Simulation summary

- ZrO2(-111) (monoclinic, clean surface), C atom (bonded to H and 2 C; one of 5 alike) of intact adsorbed aniline, coverage = 0.75/nm2: r2SCAN ΔSCF on r2SCAN+rVV10 geometries (remark: not checked against measurements) core-level C 1s binding-energy shift relative to C bonded to H and 2 C in gaseous aniline, a mean over 5 such atoms 0.12 eV, initial-state part of the C 1s shift (relative to C bonded to H and 2 C in gaseous aniline, a mean over 5 such atoms) 1.21 eV, final-state (screening) part of the C 1s shift (relative to C bonded to H and 2 C in gaseous aniline, a mean over 5 such atoms) -1.09 eV
- amorphous In2O3, In atom (bonded to 5 O; 3.70 Å from the defect) at interstitial H (charge +1; as a hydroxyl; nearest metals In at 2.5 Å, In at 2.6 Å, In at 2.6 Å, In at 3.0 Å and In at 3.4 Å): DFT (r2SCAN) (remark: such values missed their lab check, which had only other elements; a learned potential made the glass) ¹¹⁵In quadrupolar coupling constant C_Q 146 MHz, η (EFG) 0.32
- wurtzite AlN (P63mc, hexagonal), substitutional P impurity at the N site, net spin moment: 0 μB for charge +2, 1 μB for charge +1, metastable defect configuration for charge +2: hybrid DFT (HSE06) (2+/+) level relative to the valence band maximum 0.55 eV, (2+/+) level's depth below the conduction band minimum 5.05 eV
- bixbyite Y2O3, substitutional Si impurity at the Y site, at the Y site with 6 O neighbors (average distance 2.28 Å), spin moment 0 μB in the +1 charge state and 1 μB in the 0 charge state: DD-r2SCAN (remark: one charge is never the lowest (negative U); the carrier changes its orbital on the way; such barriers missed their lab check, and real ones can be far lower) Marcus-theory energy barrier to electron capture, initial charge +1 0.00 eV
- the reaction Si3H8* → SiH3SiH2* + SiH3* on Ni/Si-terminated NiSi(111) precovered with 1.9 dmap per nm², 1.54 nm² cell, dmap: 1-dimethylamino-2-propoxide: r2SCAN+rVV10//rev-vdW-DF2 (remark: the same calculation in rev-vdW-DF2 missed its lab check on clean surfaces' barriers; an adsorbed state may be short-lived; it may split as it lands; the layer has a lower arrangement that the search missed; getting through the layer probably has a higher barrier; only an estimate, as no saddle converged) activation energy (E_a) relative to the adsorbed reactant state 0.28 eV
- zinc-blende ZnSe, substitutional Ge impurity at the Zn site, BTE-RTA, T = 300 K, q = +2, n_def = 1e20 cm⁻³, carrier-phonon scattering not included: PBEsol (partly with r2SCAN force constants) + T-matrix and Boltzmann transport (remark: the same calculation in r2SCAN missed its lab check on dopants that give free carriers; the defect's scattering is probably a little low; the change in the bonds probably reaches beyond the atoms calculated) phonon frequency at 50% thermal conductivity accumulation 1.1 THz, MFP below which phonons contribute 50% of the lattice thermal conductivity 210 nm
- N(CH3)2 transfer from adsorbed AlH(N(CH3)2) to the Al-terminated NiAl(100) surface (leaving adsorbed AlH): RPBE//rev-vdW-DF2 (remark: this method puts whole depositions too far uphill) ΔE_rxn (species adsorbed separately) -0.48 eV
- 4H-SiC (P63mc), interstitial Mo, 4H polytype, charge +3, spin 3/2, about C3v symmetry, nucleus: Si with 4 C at 1.84 to 1.99 Å and 1 Mo at 2.55 Å, 2.55 Å from the atom with the most spin, mean of 3 alike: PBEsol on HSE06 geometries (remark: the ground state is unsure; the isotropic part lacks core polarization) Si-29 contact hyperfine constant 1.17 MHz, silicon-29 dipolar hyperfine coupling constant (A∥ − A_iso)/2 0.17 MHz
- initially bare m-HfO2(-111) after adsorption of 3.1 HCl/nm², simulation cell with a 1.31 nm² cross-section parallel to the surface: r2SCAN+rVV10 (remark: a rebuilt layer, which a real surface needn't reach; from a provisional projection) average Cl–Hf ICOHP of added Cl bonded to 1 Hf -3.76 eV, average Cl–Hf ICOBI of added Cl atoms coordinated to 1 Hf 0.58
- amorphous indium zinc oxide with an atomic In:Zn ratio of 5:1, O atom (of a hydroxyl; neighbours In at 2.22 Å (which has 5 O), In at 2.26 Å (5 O), In at 2.27 Å (6 O); H at 1.002 Å; 1.0 Å from the defect) at interstitial H (charge +1; as a hydroxyl; nearest metals In at 2.5 Å, In at 2.6 Å, In at 2.7 Å, In at 2.8 Å and Zn at 2.9 Å), spectrum broadened by 1 eV, photon energies calibrated using the experimental ZnO peak: r2SCAN with half a core hole (remark: such values missed their lab check; a learned potential made the glass) O K-edge onset energy (σ = 0.25 Mb) 532.69 eV, center of mass of the O K-edge XAS spectrum between 528 and 548 eV 539.97 eV, X-ray absorption peak energy E_p (O K edge, 1st of 4 peaks) 534.3 eV, O K-edge XAS peak position (peak 2 of 4) 540.1 eV, O K-edge XANES peak position (peak 3 of 4) 541.9 eV, position of the 4th of 4 absorption peaks at the O K edge 546.3 eV
- monolayer AgGaP2Se6 in the CuInP2S6 structure, after relaxation of an initially polar structure: DFT (r2SCAN) (remark: not checked against measurements; it has no polar well) unit cell length a 6.402 Å, height difference h between the uppermost and lowermost atomic planes 3.42 Å, V(top vacuum) − V(bottom vacuum) -0.001 V
- diamond (space group Fd-3m) doped with 3.12 at.% substitutional nitrogen on carbon sites (5.5×10²¹ atoms/cm³), neutral dopants in a periodic supercell, lattice constants fixed at the undoped r2SCAN values, 3m site symmetry, without SOC: LAK on r2SCAN geometries (remark: not checked against measurements) dopant-induced shift of the lowest split conduction-band-edge level in the minority spin channel -0.530 eV, share of the minority-spin CBM spectral weight carried by the lowest split level 61 %, doping-induced shift of the second-lowest level of the split conduction band edge (minority spin) 0.318 eV, CBM spectral weight in the second lowest of its split levels (minority spin) 27 %
- alpha-quartz SiO2 (P3221, trigonal), complex of a substitutional C impurity at the O site and a substitutional Ge impurity at the Si site, charge-state-specific ground-state geometry: DD-r2SCAN (remark: the supercell may bias an open shell's anisotropy; not checked against measurements) P_min (q = 0), lowest principal value of the elastic dipole tensor P_ij (P > 0 for expansion) -0.5 eV, P_2 (q = 0), elastic dipole tensor eigenvalue with P_1 ≤ P_2 ≤ P_3 (positive for expansion) 1.4 eV, largest eigenvalue of the defect force-dipole tensor at charge 0 (positive when the defect expands the lattice) 8.8 eV
- Si-N cleavage reaction in silicon nitride wet etching by aqueous H2F3⁻ (model cluster Si(NH2)(OH)2-NH2), 3 additional explicit H₂O, etchant at 1 mol L⁻¹, alternative pathway (associative) rather than the lowest found: r2SCAN-D4/SMD//B3LYP-D4 (remark: this method missed its lab check; ωB97M-V's Si-N barriers are far below those from measured etch rates) Δ‡G at 25 °C (greatest increase from the reactants or any preceding local minimum) 36.4 kJ mol⁻¹
- vitreous Na2Si2O5, one triplet O2 molecule, at one cell's bottleneck, in a ring of 4 Na, 2 Si and 6 O atoms, centred 1.42 Å from the nearest atom of the undisturbed glass, closest contact O to O 2.56 Å, at the transition state: r2SCAN+rVV10 (remark: a learned potential made the glass; bonds of the glass change; the search can miss sites where the gas takes an electron or reacts) highest harmonic vibrational wavenumber of the guest in the rigid glass 1620 cm⁻¹, 2nd highest harmonic eigenfrequency of the guest with the glass immobilised 210 cm⁻¹, 3rd highest harmonic vibrational wavenumber of the guest in the rigid glass 170 cm⁻¹, rigid-host harmonic frequency ω of guest mode 4 (in descending order of frequency) 140 cm⁻¹, rigid-host harmonic frequency ω of guest mode 5 (in descending order of frequency) 120 cm⁻¹
- GaF3(01-12) (5-fold-coordinated site), ligand transfer F* + SiCl(CH3)3 → Cl* + SiF(CH3)3, which hands Cl to a top Ga atom (originally bonded to 5 F), simulation cell with a 2.01 nm² cross-section parallel to the surface: ωB97M-V//r2SCAN+rVV10 (remark: not checked against measurements; the ligand ends on another atom) energy of reaction between the separated reactants and the separated products -0.64 eV, desorption energy of the gaseous reaction product 0.91 eV
- the reaction HI* → H* + I* on Rh(111) precovered with 2.5 Me-amd per nm², 1.57 nm² cell, Me-amd: N,N'-dimethylacetamidinate: optB88-vdW//rev-vdW-DF2 (remark: the same calculation in rev-vdW-DF2 missed its lab check on clean surfaces' barriers; the saddle is mainly another motion than the bond's breaking) activation energy (E_a) relative to the adsorbed reactant state 0.04 eV, reverse barrier height, E_b,rev, from products at infinite separation on the surface 2.03 eV
- amorphous indium gallium oxide with an atomic In:Ga ratio of 1:2, Ga atom (neighbours O at 1.83, 1.83 and 1.91 Å; nearest metal Ga at 2.68 Å; 4.28 Å from the defect) with the most spin in its sphere at an O vacancy holding one H (charge 0; as H on metal; the missing O was bonded to 4 Ga; nearest metals Ga at 1.7 Å, Ga at 2.0 Å, Ga at 2.1 Å, Ga at 2.1 Å and Ga at 3.3 Å): DFT (r2SCAN) (remark: a learned potential made the glass; this form is never the stable one in HSE06) N_s↑ − N_s↓ in the atom's PAW sphere 0.080 electrons, n_p↑ − n_p↓ within the atomic PAW sphere 0.096 electrons, d component of the site-projected spin magnetisation (PAW sphere) 0.017 electrons
- diamond-cubic Ge (Fd-3m, cubic), complex of a substitutional Si impurity and a substitutional Si impurity, at the measured lattice, charge 0, D3d symmetry, local vibrational mode: the 2nd highest of 3, shared by the defect's Si and Si, 2-fold degenerate: DFT (r2SCAN) Δω_harm (²⁸Si → ³⁰Si, both defect Si atoms) -10.8 cm⁻¹
- zinc-blende AlSb, substitutional Ge impurity at the Al site, q = -1, Ge relaxed off-site to a vacancy–interstitial-like geometry, no electron–phonon scattering, defect density 1e20 cm⁻³: r2SCAN + T-matrix and Boltzmann transport (remark: this method missed its lab check on dopants that give free carriers) LTC at room temperature with the defect modelled solely by its mass difference ΔM 47.5 W/mK
- V_O–N complex near the o-Hf0.5Zr0.5O2(100)/a-SiO2 interface, 0.7 Å deep in the o-phase Hf0.5Zr0.5O2, relative to interface 1: hybrid DFT (HSE06) (remark: one site in one model; a lower state of another sort isn't counted; includes a wider rearrangement of the stack; not checked against measurements) binding energy with respect to atomic N (positive = exothermic binding), q = +2 → +2 1.94 eV, binding energy (positive if bound) relative to a free N atom (Fermi level at mid-gap of orthorhombic Hf0.5Zr0.5O2) 2.35 eV
- amorphous In-Ga-Zn-O (In:Ga:Zn = 1:3:2), Ga atom (bonded to 4 O; 3.30 Å from the defect) at an O vacancy (charge +2; the missing O was bonded to 3 Ga; nearest metals Ga at 1.9 Å, Ga at 2.1 Å, Ga at 2.4 Å, Ga at 3.3 Å and Ga at 3.3 Å): DFT (r2SCAN) (remark: such values missed their lab check; a learned potential made the glass; includes a lasting rearrangement of the glass; the sign means little, as η is near 1) ⁷¹Ga quadrupolar coupling constant C_Q -21.6 MHz, η (EFG) 0.91
- first saddle point on the reaction path for Hf–O bond rupture by H3PO4 in water-solvated Hf(OH)3-OHf(OH)3 (cluster model for HfO2), 6 further explicit waters, etchant at 1 mol/L, a path on which the metal first binds the new group; at this point: Hf-O forms: B3LYP-D4/C-PCM r(Hf–O_leaving) 2.178 Å, abs(ν_imag) 100 cm⁻¹, d(Hf–O) of the forming bond 2.794 Å, ∠(forming bond, bond to LG) 78 deg
- amorphous HfSiO4, reaction Hf-O + H2S → Hf-SH + H-O of one molecule with one Hf-O bond, at one 2 Å bond picked for a low transition state, with the attacked Hf bonded to 6 O, and the leaving O to 1 Si and 1 Hf at an angle of 164° to the bond: PBE0-D3(BJ) on r2SCAN+rVV10 geometries (remark: barely checked against measurements; a learned potential made the glass; other bonds change too; probably about 0.2 eV too low, to judge by coupled cluster on molecules; the search is unsure in glasses with a metal; the attacked bond doesn't fully break; a higher saddle may lie on the way) E(TS) − E(free molecule) − E(empty glass) -0.37 eV, activation barrier ΔE‡ referenced to the molecule's most stable precursor state at the bond 0.74 eV
- entrance-channel complex of the gas-phase Al(C2H5)3 + Cl → Al(CH3CH)(C2H5)2 + HCl abstraction, spin-1/2 state: ωB97X-D3(BJ) molar entropy at 298 K and 1 bar referenced to the isolated reactants -106.9 J/(mol K), Al–Cl distance for the extra bond between the two reactants 2.14 Å, Mayer bond order of the extra aluminum–chlorine bond connecting the two reactant fragments 1.08, net Hirshfeld charge on the first reactant moiety 0.27 e, spin density summed over the first reactant's atoms 0.98
- F/Si(100)-(2×1) with F-Si-Si-F dimers, etch step (*Si)2(*SiF)Si• + SF4(g) → (*Si)2(*SiF)SiF + SF3(g) (the dangling bond taking F from SF4), computational cell spanning 1.18 nm² in the surface plane: r2SCAN+rVV10 change in outward dipole moment per cell from the initial surface to the transition state 0.60 e Å, charge q on the reacting Si at the TS geometry by Hirshfeld partitioning 0.06 e, charge q on the reacting S at the TS geometry by Hirshfeld partitioning 0.61 e, charge q on the reacting F at the TS geometry by Hirshfeld partitioning -0.21 e
- 4H-SiC (P63mc) with O on 2.78% of the Si sites (1.3×10²¹ cm⁻³), periodic array of neutral dopants, site beside 4 C (hexagonal), at the undoped r2SCAN lattice, site symmetry m, no spin-orbit coupling: TASK on r2SCAN geometries (remark: not checked against measurements; another form is close in energy, and other methods may prefer it) doping-induced shift of the lowest level of the split valence band edge (minority spin) -0.409 eV, share of the valence-band-edge spectral weight in its lowest-energy split component (minority spin) 11 %, energy of the second-lowest minority-spin VBM-derived level relative to the undoped VBM -0.100 eV, 2nd-lowest E_v sublevel spectral weight (minority spin) 8 %, third-lowest split VBM level, shift on doping, minority spin 0.038 eV, minority-spin VB-edge spectral weight in the third-lowest split level 39 %
- bare RuO2(110) surface, ordered monolayer of the phosphonic acid C6H7O3P (R-PO(OH)2 → RPO3H* + H*, R = phenyl, H* on a surface anion), 3.4 molecules/nm², 2 per cell: BEEF-vdW on rev-vdW-DF2 geometries (remark: not checked against measurements; r2SCAN+rVV10's magnetism here may be an artefact; without spin, though the layer may be magnetic) energy of reaction per attached molecule starting from the unfunctionalised substrate and the gas (negative if downhill) -2.66 eV
- amorphous In-Ga-Zn-O (In:Ga:Zn = 3:2:1), O atom (bonded to 2 In and 1 Ga at 1.87 to 2.37 Å), pristine, quenched model 6: HSE06 on r2SCAN geometries (remark: such values missed their lab check; a learned potential made the glass) oxygen-17 quadrupolar coupling C_Q 4.35 MHz
- N substituting for O near the interface of Al2O3 on Al0.25Ga0.75N(0001), interface 1, Al0.25Ga0.75N (0001) (Ga face)/amorphous Al2O3, d = 4.7 Å into the Al2O3, site bonded to 3 Al atoms: hybrid DFT (HSE06) (remark: one site in one model; one charge is only metastable; the glass itself may hold the carrier; includes a wider rearrangement of the stack; this method missed its lab check) vertical charge transition level above the Al0.25Ga0.75N VBM (charge +3 → +2) 1.02 eV, E_relax after vertical transition (+3 → +2) 1.54 eV, mass-weighted structural difference between the equilibrium geometries in charge states +3 and +2 1.9 amu^½ Å
- an O vacancy with added NH near the interface of HfO2/SiO2 on Si(001) (model 2), 0.0 Å into the Si from interface 1, the upper (001) face of Si against SiO2: TASK (remark: one site in one model; shallow levels aren't counted) stable charge state throughout the Si band gap 0.00 e
- NiF2(110), reaction Ni* + F* + CH3OH(g) → Ni(OCH3)* + HF(g) at a top Ni atom (originally bonded to 5 F), 1.20 nm² cell: ωB97M-V//r2SCAN+rVV10 (remark: not checked against measurements) reaction energy of the ligand uptake step -0.04 eV